DFT results

Q: What does SevenNet-0 (machine-learned potential) give for Sn₆CeLu [P4/mmm]?
A: The energy of formation is -0.4 eV per atom.

Task: estimate the optB86b-vdW result for SnGe₃Se₂Te₂ [Pm] (remark: doubtful: it includes the strain energy of another functional's geometry).
Answer: energy of formation -0.2 eV per atom

Q: What does AM05 give for PtTiHfSe₆ [P3m1] (remark: doubtful: it includes the strain energy of another functional's geometry)?
A: The energy of formation is -0.9 eV per atom.

Task: estimate the DFT (PBEsol) result for SiGeO₄ [I4₁md].
Answer: energy of formation -2.3 eV per atom

Q: What does r2SCAN meta-GGA give for titanium orthosilicate [P2] (remark: doubtful: it includes the strain energy of another functional's geometry)?
A: The energy of formation is -3.1 eV per atom.

Q: What does r2SCAN meta-GGA give for WV₂CN₂ [Pm]?
A: The energy of formation is -0.7 eV per atom.

Q: What does PET-OMat-S (machine-learned potential) give for TiTaW2 [Cmm2]?
A: The energy of formation is 0.0 eV per atom.

Measurements on AlYO3 (perovskite, Pnma) find a formation enthalpy of -1813.4 kJ/mol (298 K).
Q: What does MS2 give for AlYO3 [P3m1] (remark: doubtful: it includes the strain energy of another functional's geometry)?
A: The energy of formation is -3.2 eV per atom.

Task: estimate the DFT (PBEsol) result for Zn₃Hg₃SSe₅ [P3m1].
Answer: energy of formation -0.4 eV per atom

Q: What does revTPSS give for CaMgS2 [P4/mmm] (remark: doubtful: it includes the strain energy of another functional's geometry)?
A: The energy of formation is -1.8 eV per atom.

Experiment gives SrZrO3 (Pnma) a formation enthalpy of -1767.3 kJ/mol (298 K).
Q: What does r2SCAN meta-GGA give for tetragonal SrZrO3 [I4/mcm] (remark: doubtful: it includes the strain energy of another functional's geometry)?
A: The energy of formation is -3.6 eV per atom.

Q: What does DFT (PBE) give for VAgK₂Se₄ [Fddd]?
A: The energy of formation is -0.9 eV per atom.

Q: What does PBE+D3(BJ) give for In₄TeSe₂S [P3m1]?
A: The energy of formation is -0.4 eV per atom.

Q: What does DFT (PBEsol) give for GaIn₃Sb₄ [P3m1]?
A: The energy of formation is -0.1 eV per atom.

Task: estimate the MACE-MPA-0 (machine-learned potential) result for ZrPbLa₂O₆ [R32].
Answer: energy of formation -2.8 eV per atom

Task: estimate the DFT-LDA result for Al₅YN₆ [P3m1] (remark: doubtful: it includes the strain energy of another functional's geometry).
Answer: energy of formation -1.6 eV per atom

Q: What does DFT (PBEsol) give for HfMoSi [Pnma]?
A: The energy of formation is -0.8 eV per atom.

Q: What does r2SCAN meta-GGA give for Au₂As₂S₃TeSe₂ [Cm] (remark: doubtful: it includes the strain energy of another functional's geometry)?
A: The energy of formation is 0.0 eV per atom.

Measurements on Rb2SnCl6 (Fm-3m) find a formation enthalpy of -1529 kJ/mol, or -1.761 eV/atom (single crystal, 298 K).
Task: estimate the DFT (PBE) result for rubidium hexachlorostannate [P4/mnc].
Answer: energy of formation -1.5 eV per atom

Task: estimate the SevenNet-l3i5+D3(BJ) (machine-learned potential) result for HfSi₅N₈ [R3̄m].
Answer: energy of formation -1.1 eV per atom

Q: What does SevenNet-0 (machine-learned potential) give for Co₇Nb₄Ge₆ [Im3̄m]?
A: The energy of formation is -0.4 eV per atom.

Q: What does PBE+U give for Fe₈Ni₃CuO₁₆ [C2]?
A: The energy of formation is -1.5 eV per atom.

Q: What does LAK give for MoGeHf [I4mm] (remark: doubtful: it includes the strain energy of another functional's geometry)?
A: The energy of formation is -0.3 eV per atom.

Q: What does rev-vdW-DF2 give for Zr2WMoN4 [Cm]?
A: The energy of formation is -1.1 eV per atom.

Task: estimate the PBE+U result for Mn₂NaO₃ [R3̄m].
Answer: energy of formation -1.8 eV per atom

Q: What does DFT-LDA give for MoNb2CN2 [P-6m2]?
A: The energy of formation is -1.1 eV per atom.

Task: estimate the DFT (PBE) result for ZrSi₄CGe₄ [Imm2].
Answer: energy of formation 0.1 eV per atom

Task: estimate the PET-OMat-S (machine-learned potential) result for TiHfPb₂S₆ [Pmm2].
Answer: energy of formation -1.0 eV per atom

Task: estimate the DFT-LDA result for In₃PSb₂ [Imm2].
Answer: energy of formation -0.1 eV per atom

Task: estimate the rev-vdW-DF2 result for Sn2ZnO3 [C2/m] (remark: doubtful: it includes the strain energy of another functional's geometry).
Answer: energy of formation -1.4 eV per atom

Task: estimate the DFT (PBE) result for InAuLa [P6̄2m].
Answer: energy of formation -0.8 eV per atom

Task: estimate the DFT-LDA result for Re₂Pt₂Se₇Te [Pm] (remark: doubtful: it includes the strain energy of another functional's geometry).
Answer: energy of formation 0.0 eV per atom